Computed values

With r2SCAN, we obtain for monoclinic AlIn2MgSr2 [#8] a mean density of states in a window of roughly ±0.2 eV centred on E_F of 0.381 states/eV per atom. Calculations on orthorhombic LaMn2P4Ru2Y [#21] with PBEsol yield a mean density of states in a window of roughly ±0.2 eV centred on E_F of 0.554 states/eV per atom. With r2SCAN, we obtain for 1T-manganese diselenide ((0001) plane strained biaxially by +2.25%, remaining dimensions unchanged) a mean density of states in a window of roughly ±0.2 eV centred on E_F of 0.274 states/eV per atom, a mean magnitude of the group velocity on the Fermi surface of 4.445 10⁵ m/s, a spin polarization P close to the Fermi level of 78.09 % and a highest spin magnetic moment among all atomic sites of 3.509 Bohr magnetons. In the lab, unstrained MnSe2 (cubic, Pa-3) shows an ordered moment of 5 μB (for Mn, 4.2 K). With HSE06, we obtain for tetragonal C2NbSi [#141] a mean density of states in a window of roughly ±0.2 eV centred on E_F of 0.322 states/eV per atom.